MS1 predicts that Hf substituting for Ca (next to 4 As and 6 Pt) in CaPtAs in Pmc21 (1 in 8) (remark: doubtful: it includes the strain energy of another functional's geometry) has a substitution energy of 0.9 eV. DFT (PBEsol) predicts that substitutional Co on the Fe site in FeSbSe in P21/c, No. 14 (substituted fraction x = 1/12) has a net spin moment of the cell of 0.995 μB and a largest spin moment on one atom of 0.468 μB. DFT (PBEsol) predicts that the (10-11) surface plane of strontium titanate in R-3, No. 148 (13.3 Å thick film) has a surface energy of 0.8 J/m². vdW-DF3-opt1 gives the (100) surface plane of Bi2ZnCaBa in Cmc21, No. 36 (4.8 Å thick film) an electron affinity of 2.7 eV.